Simulation summary

Formula & Symmetry & Case & Theory & Result \\
\hline
tetragonal Fe3B & I-4 & (110) surface & r2SCAN meta-GGA & work function φ 4.23 eV \\
monoclinic Ag$_{2}$SiSe$_{3}$ & Cc, No. 9 & - & PBEsol, with the gap widened to HSE06's & optical dielectric constant ε$_{∞}$ with the gap opened to match HSE06 7.3; static dielectric constant with the band gap corrected to the HSE06 value 10.4 \\
orthorhombic Sr$_{5}$Sn$_{2}$P$_{6}$ & Pbam, No. 55 & - & r2SCAN+rVV10 & E$_{f}$ -1.05 eV/atom \\
PtGeSe & Pca21 & - & TASK & calculated difference between the minimum direct gap and the fundamental gap with the TASK functional 0.60 eV \\
orthorhombic Sc$_{2}$Ni$_{2}$Ge$_{3}$ & Cmcm, No. 63 & - & r2SCAN meta-GGA & volume 15.7 Å³/atom \\
trigonal HfGe$_{2}$O$_{6}$ & P-31m, No. 162 & - & r2SCAN+rVV10 & E$_{f}$ -2.54 eV/atom \\
tetragonal Ca$_{3}$UN$_{4}$ & I4/mmm, No. 139 & - & HSE06 hybrid DFT & calculated bandgap energy 2.59 eV \\
orthorhombic Sr$_{2}$La$_{2}$O$_{5}$ & Cmce, No. 64 & - & DFT (PBEsol) & volume 15.5 Å³/atom \\
triclinic Y$_{4}$Zr$_{3}$O$_{12}$ & P-1, No. 2 & - & HSE06 hybrid DFT & highest principal lattice thermal conductivity at 300 K from the Peierls–Boltzmann equation with the HSE06 hybrid functional 7.17 W/(m K); relative increase in HSE06 κ$_{ph}$ at T = 300 K with all elements monoisotopic 0.28 % \\
monoclinic SiTeS & P2$_{1}$/c, No. 14 & - & r2SCANh & volume 31.3 Å³/atom \\
Ba4LaO5 & I4 & (130) surface & r2SCAN meta-GGA & work function φ 2.69 eV \\
rhombohedral MgCdTeSe & R3m, No. 160 & - & perturbation theory (r2SCAN) & electronic contribution to the dielectric constant as entered in AMSET 5.7 \\